First-principles data

Compound & Space group & Theory & Aggregate shear-wave velocity V$_{S}$ [km s⁻¹] & Debye temperature from elastic constants [K] \\
\hline
BaHBrCl & Pm & PET-MAD-S 1.6 (machine-learned potential) & 1.417 & 158.6 \\
AlIn2GaN4 & I-4 & MACE-MPA-0 (machine-learned potential) & 3.364 & 471.5 \\
GaScInN$_{3}$ & Cc & PET-OMat-S (machine-learned potential) & 3.267 & 450.5 \\
ZnSiSbAs & I212121 & PBEsol & 2.705 & 310.0 \\
Ca$_{4}$TeSF$_{4}$ & Cmmm & PET-MAD-S 1.6 (machine-learned potential) & 2.831 & 357.8 \\
LuScC$_{3}$N$_{6}$ & R3 & PET-OMAD-S (machine-learned potential) & 2.986 & 412.4 \\
Ti4TaMo3C6 & P1 & PET-MAD-S 1.6 (machine-learned potential) & 3.813 & 556.5 \\
CaBiS2Br & C2/m & PBEsol & 1.942 & 216.0 \\
TaNbRh$_{6}$Co$_{6}$Al$_{2}$ & Imm2 & MACE-MPA-0 (machine-learned potential) & 2.601 & 366.6 \\
Al$_{3}$Sb$_{2}$As & Cmcm & MACE-MPA-0 (machine-learned potential) & 1.981 & 237.5 \\
Ca$_{3}$Ag$_{3}$AsP$_{2}$ & P$\bar{6}$ & PBEsol & 2.887 & 353.6 \\
Ta5NbCd4 & Cmmm & PET-MAD-S 1.6 (machine-learned potential) & 2.047 & 255.1 \\